F<sub>8</sub>MnSrZn<sub>2</sub> (I-4)
functional: r2SCAN+U
calculated minimum direct band gap: 4.18 eV

MnSn2S3 (Pnma)
functional: HSE06
calculated minimum direct band gap: 1.00 eV
calculated E<sub>g</sub>^SOC: 0.97 eV

Fr<sub>5</sub>NpO<sub>6</sub> (C2/m)
functional: HSE06
calculated minimum direct band gap: 3.20 eV
calculated E<sub>g</sub>^SOC: 2.81 eV
calculated direct gap E<sub>g</sub>,dir with spin-orbit coupling included: 2.84 eV

PbCdTeO6 (P-31c)
functional: HSE06
calculated minimum direct band gap: 2.28 eV
calculated E<sub>g</sub>^SOC: 2.20 eV
calculated direct gap E<sub>g</sub>,dir with spin-orbit coupling included: 2.28 eV

AuO<sub>6</sub>RhTe (P-31c)
functional: HSE06
calculated minimum direct band gap: 0.99 eV
calculated E<sub>g</sub>^SOC: 1.00 eV

I<sub>2</sub>Se (Fd-3m)
functional: r2SCAN+rVV10
calculated minimum direct band gap: 1.10 eV
calculated E<sub>g</sub>^SOC: 0.17 eV

Br<sub>4</sub>Hg<sub>2</sub>Pa (C2/m)
functional: HSE06
calculated minimum direct band gap: 1.38 eV

IrK<sub>2</sub>O<sub>2</sub>Rb (Pnnm)
functional: HSE06
calculated minimum direct band gap: 2.75 eV